With rev-vdW-DF2, we obtain for N(CH₃)₃ adlayer on the Ru(0001) surface (cell cross-section 1.02 nm^2) an average binding energy per adsorbate at 1.0 per nm², with negative meaning bound of -1.30 eV, an average binding energy per adsorbate at 2.0 per nm², with negative meaning bound of -1.10 eV and an average binding energy per adsorbate at 2.9 per nm², with negative meaning bound of -0.93 eV.